formula	space group	method	result
SrCuS2O6	#4	r²SCAN	formation energy from the elements -1.80 eV atom⁻¹
ZnNi3O4	#139	r2SCAN+U	calculated Eg^dir 2.63 eV